rev-vdW-DF2 predicts that a cluster of 4 Bi atoms on a single layer of 1T-SnS2 (unreacted adsorbed state) (remark: the same calculation in r2SCAN+rVV10 missed its lab check) has a heaped or upright minus flat-lying energy difference of -0.92 eV. CCSD(T)//ωB97X-D3(BJ) predicts that the gas-phase dissociation BMe2(StBu) → BMe(StBu) + CH3 (remark: not checked against measurements) has an energy required to break the bond at T = 0 K of 4.16 eV. r²SCAN ΔSCF on HSE06+D3(BJ) geometries predicts that a Si atom (bonded to 4 O at 1.58 to 1.76 Å; 2.3 Å from the defect's centre; 2.9 Å into the amorphous SiO2 from the interface) at an O vacancy (charge +2; 2.7 Å into the amorphous SiO2 from the interface) in a stack of amorphous SiO2 on monolayer MoS2 (remark: atoms' shifts narrowly missed their lab check; one small model of the interface; atoms move off their sites; not converged with the cell's size; the frozen core made Si's shifts 12% too large in test molecules) has a silicon 2p binding energy minus its average over the interior of the amorphous SiO2 lacking the defect of 1.38 eV. PBEsol on r²SCAN geometries gives the recoil ejection of H2O from the surface of siloxane-reconstructed bare α-quartz SiO2(0001) after addition of HF at 7.0 nm⁻² (H2O kicked as a whole along the outward surface normal, no covalent bonds to the surface, O 0.60 Å below the highest atom, 1.44 nm² cell, 0 K) (remark: not checked against measurements) an unrelaxed removal energy of neutral H2O (all atoms fixed) of 0.82 eV. DFT (r2SCAN) gives Hf migration by the vacancy mechanism in CoSi2 (space group Fm-3m) (starting from Hf on Co's site and a vacancy of Co, whose lowest pair has Hf moved to Si's site) (remark: a structure wasn't relaxed in its final electronic state) a Bader charge on Hf at the saddle point of 1.39 e, a m_Hf at the TS of 0.01 Bohr magnetons, a relaxation volume ΔV_rel at the transition state of 20.4 Å³, a nearest hafnium-silicon distance at the transition state of 2.48 angstrom and a nearest hafnium-cobalt distance at the transition state of 2.59 angstrom. r²SCAN on HSE06 geometries predicts that a complex of Mg on a lattice site and O on a lattice site in carbon (space group Fd-3m) (charge +1, spin 3/2, about Cs symmetry, nucleus: Mg with 1 O at 1.72 Å and 10 C at 1.87 to 2.58 Å, part of the defect, 2.35 Å from the atom with the most spin) (remark: the ground state is unsure) has a ²⁵Mg nuclear quadrupole coupling constant of -22.8 MHz and a N↑ − N↓ in the atom's Voronoi cell of 0.125 electrons. rev-vdW-DF2 predicts that an ordered monolayer of the thiol C11H24OS (R-SH → RS* + H*, R = 11-hydroxyundecyl, H* on a surface anion) on adsorbate-free GaN(10-10) (surface density 2.43 molecules per nm², 2 in each cell) (remark: this kind of calculation missed its lab check; such tilts were far too large) has an average angle between the molecular tails and the surface normal of 63 degrees. transition-state theory on r²SCAN-D4//PBE0-D3(BJ) with Lindemann falloff predicts that the gas-phase reaction BH2N(C(CH3)(NCH3))(CH3) → CH3NC(CH3)NCH2 + BH3 (remark: the same calculation in ωB97M-V missed its lab check on main-group rates; the saddle lies below the separated products) has an upper bound on the rate constant as log10(k/s⁻¹), 300 °C, 100 Pa N2 of -6.8. RPBE//rev-vdW-DF2 gives CH3O on Cp-precovered Ru(0001) (1.9 Cp/nm²) (periodic surface cell of 1.59 square nanometres) (remark: the same calculation in rev-vdW-DF2 missed its lab check on clean surfaces) a formation energy relative to CH4(g), H2O(g) and H2(g) of 1.46 eV. DFT (r2SCAN) predicts that an O atom (bonded to 2 In and 1 Ga; 3.83 Å from the defect) at an O vacancy (charge +2; the missing O was bonded to 1 In and 2 Ga; nearest metals In at 2.2 Å, Ga at 2.4 Å, Ga at 2.8 Å, In at 2.9 Å and In at 3.4 Å) in amorphous In-Ga oxide (In:Ga = 1:1) (remark: such values missed their lab check; a learned potential made the glass; includes a lasting rearrangement of the glass) has an oxygen-17 quadrupolar coupling C_Q of 4.96 MHz and a ηQ of 0.06. r²SCAN-D4/SMD//B3LYP-D4 predicts that the aqueous-phase reaction of Ga(OH)2(NHGaF(OH)(H2O))(H2O) with HF to give Ga(OH)2(NH2)(H2O) and GaF2(OH)(H2O) (1 M in pure H2O, no dissociation, no explicit solvent waters) (remark: checked against only a few measurements; the continuum hydrates HF too weakly) has a reaction Gibbs energy ΔrG at 25 °C of -38.1 kJ/mol. ωB97X-D3(BJ) gives the transition state of the gas-phase silylation Hf(N(CH3)2)3Cp + SiH4 → Hf(N(CH3)2)2(SiH3)Cp + HN(CH3)2 (on the singlet potential energy surface) an incipient H–N bond distance of 1.10 angstrom and a H–N Mayer bond order (forming bond) of 0.65. harmonic transition-state theory on optB88-vdW//rev-vdW-DF2 gives the reaction Al(CH3CH(CH2)CH3)* → Al* + CH3CH(CH2)CH3* on Al/Cu-terminated η2-CuAl(001) (axes b < c < a) (remark: the same calculation in rev-vdW-DF2 missed its lab check on barriers; the barrier may be too low, as DFT didn't follow the whole path) a log10 of the forward rate constant in s⁻¹ at 200 °C of 7.7, a log10 of the forward rate constant in s⁻¹ at 300 °C of 8.5, a log10 of the forward rate constant in s⁻¹ at 400 °C of 9.1 and a log10 of the backward rate constant in site⁻¹ s⁻¹ at 300 °C and unit coverages of 6.2. RPBE on rescaled r²SCAN geometries gives a substrate-free layer, 1.12 nm thick, parallel to the (10-10) plane of molybdenum phosphide (space group P-6m2) (asymmetric slab of 8 atomic layers, ordered O adlayer (9.7 atoms/nm²) on the P-terminated top surface) (remark: this method missed its lab check on elements' work functions) a work function Φ averaged over both faces of 5.33 eV. ωB97M-V/SMD//B3LYP-D4 predicts that the aqueous oxidation of the Si-H bond of SiH(SiH3)(OH)-H (a cluster model of silicon) by peracetic acid (3 further explicit waters, etchant at 1 mol/L, multistep oxidation) (remark: this method missed its lab check) has an electronic energy change on forming the reactant complex from the isolated reactants of -36.9 kJ/mol, a ΔEel(separated reactants → TS1, Si–O formation + 2 H transfers) of 16.6 kJ/mol, an Eel(INT1, adduct) − Eel(separated reactants) of 9.5 kJ/mol, a TS2 electronic energy (2 × H transfer, vs. free reactants) of 17.6 kJ/mol, an electronic energy of the second reaction intermediate (adduct) measured from the reactants at infinite separation of -24.6 kJ/mol and an electronic energy of the third transition state relative to the separated reactants (H-O forms, Si-H breaks, O-O breaks and 3 H transfers) of 46.0 kJ/mol. G0W0@ωB97X-D3(BJ)//ωB97X-D3(BJ) gives gaseous Ga(acac) (name: (acetylacetonato)gallium) (remark: not checked against measurements) a binding energy of occupied level 20 counted down from the HOMO, degenerate levels counted once of 25.3 eV and a binding energy of occupied level 21 counted down from the HOMO, degenerate levels counted once of 31.6 eV. hybrid DFT (HSE06) predicts that a complex of Ga replacing Al and La replacing Al in α-alumina (space group R-3c) (charge -1, spin 1/2, about C1 symmetry, nucleus: O with 2 Al at 1.79 to 1.90 Å, 1 Ga at 2.12 Å and 1 La at 2.13 Å, 2.12 Å from the atom with the most spin) (remark: this charge is never the stable one) has an isotropic hyperfine parameter a for ¹⁷O of -40.3 MHz, a ¹⁷O anisotropic HFCC A_aniso (A∥ = A_iso + 2A_aniso) of -6.85 MHz, an electric quadrupole interaction constant eQV_zz/h of O-17 of 3.72 MHz, a quadrupolar asymmetry parameter ηQ of 0.66, a N↑ − N↓ in the atom's Voronoi cell of 0.046 electrons and an atomic s spin population ρs (PAW sphere) of 0.004 electrons. r²SCAN with half a core hole gives an O atom (neighbours Ga at 1.85 Å (which has 4 O), Ga at 1.91 Å (5 O), In at 2.27 Å (6 O)) in amorphous In-Ga-Zn-O (In:Ga:Zn = 2:2:1) (defect-free quenched configuration #5, spectral broadening 1 eV, measured ZnO peak used as the energy calibration standard) (remark: such values missed their lab check; a learned potential made the glass) an O K-edge absorption threshold (taken at a cross-section of 0.25 Mb) of 532.59 eV, a normalized first moment of the O K-edge XAS spectrum over 528–548 eV of 538.79 eV, a location of the 1st of 4 maxima in the O K-edge absorption cross-section of 534.7 eV, an O K-edge absorption peak energy (2nd of 4 peaks) of 538.1 eV, a hν at O K-edge XAS peak 3 of 4 of 540.4 eV and an O K-edge XAS peak position (4th of 4 peaks) of 543.2 eV. DFT-PBEsol gives the band of the umbrella of CH3 bonded to N (mixed with the antisymmetric deformation of CH3 bonded to N; 7 modes per cell) at the reacting site after the step Ti(NMe2)4 → Ti(NMe2)3* + NMe2* on clean (111) surface of iridium (slab model with a cell area of 1.0 nm²) (remark: not checked against measurements; the product may have lower forms) an infrared intensity per cell for polarization perpendicular to the surface of 2.3 km/mol. DFT-PBEsol gives the band of the antisymmetric Ti-N stretch of NH bonded to three Ti (mixed with the Ti-N stretch of NH bonded to three Ti; 19 modes per cell) on TiN(111) slab with a full monolayer of NH at the lattice sites of the next N layer (slab model with a cell area of 0.9 nm²) (remark: an idealized termination) an average length of the stretching bonds of 2.032 angstrom. rev-vdW-DF2 predicts that the reaction SiH3Cl* → SiH2Cl* + H* on Ru/Si-terminated CsCl-type RuSi(110) precovered with 13.4 O per nm² (0.97 nm² cell) (remark: this method missed its lab check on clean surfaces' barriers; the layer has a lower arrangement that the search missed; the surface itself rearranges; counts from the reactant's rearranged layer; may include a further rebuilding of the surface) has a transition-state energy relative to the gas-phase reactant of 1.24 eV. r²SCAN+rVV10 predicts that the reaction Hf-O + NH3 → Hf-NH2 + H-O of one molecule with one Hf-O bond in Hf2Si2O5N2 with an amorphous structure (at one representative 2.33 Å Hf–O bond, attacked Hf coordinated by 5 O and 2 N, leaving O by 1 Si and 2 Hf at 87° and 108° to that bond) (remark: a learned potential made the glass; other bonds change too; the attacked bond doesn't fully break) has a ΔE_ZPE at the TS (vs. free gas + empty glass) of 0.04 eV and a zero-point energy correction to the reaction energy (relative to the free gas and the empty glass) of 0.14 eV. HSE06 on r²SCAN geometries predicts that an O atom (bonded to 2 In and 2 Zn at 1.99 to 2.51 Å) in amorphous In-Zn oxide (In:Zn = 1:2) (defect-free, quenched sample 3) (remark: such values missed their lab check; a learned potential made the glass) has an oxygen-17 quadrupolar coupling C_Q of 3.53 MHz. HSE06 on r²SCAN geometries predicts that an O atom (bonded to 1 Ga and 2 Zn; 3.26 Å from the defect) at an O vacancy holding one H (charge -1; as H on metal; the missing O was bonded to 1 Ga and 3 Zn; nearest metals Zn at 1.7 Å, Ga at 1.7 Å, Zn at 1.8 Å, Zn at 2.1 Å and Zn at 3.7 Å) in amorphous ternary oxide containing gallium and zinc in a mole ratio of 1 to 1 (remark: such values missed their lab check; a learned potential made the glass; it may ionize in a larger cell; metals trap two of the electrons) has an oxygen-17 quadrupolar coupling C_Q of 2.33 MHz. r²SCAN+rVV10 predicts that a single Pt atom adsorbed at an A-type, square-microfaceted step of Mg(0001) (remark: this method missed its lab check on metal adatoms; the adatom is metastable, as it's lower once it enters or rearranges the surface) has a ΔE_ads at the bottom of the step, from the free atom (negative for exothermic adsorption) of -6.969 eV. r²SCAN+rVV10 gives oxygen-deficient ferroelectric o-phase ZrO2 (Pca2_1), uncompensated, O-site vacancy fraction 1.56% (Zr32O63 supercell of a (001) film at 0% biaxial strain, uniform switching path through Pbcm with oxygen crossing the cation planes) a transition-state cell volume normalized per cation site of 32.82 Å³ and a calculated electronic band gap (at the transition state) of 1.97 eV. ωB97X-D3(BJ) predicts that the protolysis reaction InF3(g) + CH3C(O)OH(g) → In(CH3C(O)O)F2(g) + HF(g) has an entropy of activation at 298 K and 1 bar (singlet pathway, from separated reactants) of -159.8 J/(mol K) and a vibrational zero-point component of Δ‡H on the singlet PES referenced to the separated reactants of 0.1 kJ/mol. G0W0@ωB97X-D3(BJ)//ωB97X-D3(BJ) gives gaseous Y(OMe)3 (name: trimethoxoyttrium) (remark: not checked against measurements) a binding energy of occupied level 7 counted down from the HOMO, degenerate levels counted once of 28.7 eV, a binding energy of occupied level 8 counted down from the HOMO, degenerate levels counted once of 29.5 eV, a binding energy of occupied level 9 counted down from the HOMO, degenerate levels counted once of 32.2 eV and a binding energy of occupied level 10 counted down from the HOMO, degenerate levels counted once of 32.6 eV. r²SCAN+rVV10 gives the ligand transfer F* + SiCl(CH3)3 → Cl* + SiF(CH3)3, which hands Cl to a top Ga atom (originally bonded to 3 F and 2 O) on F-terminated β-Ga2O3(010) (11.6 F/nm²) (in-plane supercell area: 1.37 nm2) (remark: the surface is metastable, as it has a lower form) a r(Cl-Ga) at the TS, bond formed of 2.21 angstrom, a r(Si-F) at the TS, bond formed of 2.03 angstrom, a silicon-chlorine distance in the transition-state geometry, for the bond that breaks of 2.64 angstrom, a fluorine-gallium distance in the transition-state geometry, for the bond that breaks of 3.09 angstrom and a lower bound on the imaginary frequency of the transition state of 126 cm^-1. r²SCAN+rVV10 predicts that an O vacancy near the interface of SiO2 on the polar faces of 4H-SiC (model 3) (1.9 Å into the amorphous SiO2 from interface 1, the Si face, (0001), of 4H-SiC against SiO2, total charge 0, reaction: Si-Si + H2 → Si-H + H-Si) (remark: one path at one site in one model; the reactants have a lower arrangement; not checked against measurements) has a forward energy barrier of 1.73 eV and a reaction energy (negative = exothermic) of -0.86 eV. ωB97X-D3(BJ) gives the gas-phase ligand exchange SiH(CH3)3 + Si(CH3)3(N(CH3)2) → SiH(CH3)2(N(CH3)2) + Si(CH3)4 a new Si–N bond length in the first product of 1.73 angstrom, a Mayer's bond order for the new silicon-nitrogen bond in the first-listed product of 1.09, a Hirshfeld charge q(Si) in the first product of 0.39 e, a Si–C internuclear separation for the new bond in the second-listed product of 1.88 angstrom, a second-product Mayer bond order for the newly created Si–C bond of 1.12 and a partial atomic charge of silicon in the second product (Hirshfeld method) of 0.39 e. hybrid DFT (HSE06) predicts that Li on Zn's site next to W on In's site in InGaZnO4 (space group P2/m) (Ga and Zn ordered in rows, charge +1, spin 1/2, on the In site with 6 O at a mean 2.19 Å, about C1 symmetry, nucleus: Li with 5 O at 1.93 to 2.23 Å, part of the defect, 3.62 Å from the atom with the most spin) (remark: sensitive to the k-mesh) has a ⁷Li isotropic hyperfine coupling constant of -0.03 MHz, a dipolar HFCC A_dip of ⁷Li (A∥ = A_iso + 2A_dip) of 0.55 MHz, a ⁷Li quadrupolar coupling constant CQ of -0.13 MHz and a N↑ − N↓ in the atom's Voronoi cell of 0.000 electrons.